Computed values

| Crystal | Symmetry | System | Theory | Remark | Result |
|---|---|---|---|---|---|
| AlFe2Mn | I4/mmm | Cr replacing Mn, 1 out of 8 | PBEsol | - | substitution energy E_sub 0.1 eV |
| CoCu2Ru(11-20) surface | P3m1 | thickness t = 7.7 Å | r2SCAN | doubtful | work function 4.4 eV |
| NbRu2Al | Fm-3m | - | PBEsol | - | average DOS within approximately ±0.2 eV of the Fermi level 0.075 states/eV per atom |
| C2SiW | P63mc | - | PBEsol | without LO-TO splitting | highest Γ-point phonon frequency 777 1/cm |
| Al3AsSb2 | Imm2 | - | PET-OMat-S (machine-learned potential) | - | lowest Γ-point phonon frequency excluding acoustic modes (imaginary reported as negative) 65.54 1/cm |
| GeSiSn2(110) surface | C2/m | 18.3 Å film with H-terminated surfaces | PBE | - | surface energy γ relative to the bulk crystal and gas-phase H2 0.415 J/m2 |
| MnP-type PdSi | Pnma | (001) surface, 9.1 Å film | LDA | - | avg. NN distance r_NN 2.398 angstrom; film thickness (nucleus to nucleus) 7.908 angstrom; shortest interatomic contact 2.384 angstrom |
| O4SiSn | P21/c | - | GLLB-SC | - | theoretical direct band gap 4.418 eV |
| Co2Ir | C2/c | - | PBEsol | - | magnetization M 1.1 μB per atom |
| CdGeSrTe4(100) surface | P-42m | thickness t = 4.2 Å | PBE | - | avg. NN distance r_NN 2.775 angstrom; film thickness (nucleus to nucleus) 2.887 angstrom; shortest interatomic contact 2.632 angstrom |
| Ni2O6TiZr | R3 | Sb replacing Ni (site 1 of 2), 1 out of 8 | PBE | - | total magnetic moment per cell 13 Bohr magnetons; highest spin magnetic moment among all atomic sites 1.522 Bohr magnetons |
| GeSSe | P3m1 | sheet, 1 layer | LDA | doubtful | E_vac − E_VBM 6.0 eV |
| rock-salt TaC | Fm-3m | P substituting for C, 1 in 16 | PBEsol | - | substitution energy E_sub 1.8 eV |
| tetragonal C2Ca(110) surface | - | thickness t = 8.1 Å | LAK | - | E_vac − E_VBM 5.2 eV |
| CrHfN3Ti | Imm2 | - | HSE03 | - | highest spin magnetic moment among all atomic sites 3.041 Bohr magnetons |
| MoSSe | - | Bi replacing Mo (next to 4 S and 2 Se) in a sheet, 8.33% Bi-doped | r2SCAN | - | theoretical maximum gap around the Fermi energy 0.335 eV; theoretical energy gap between occupied and unoccupied states 0.335 eV |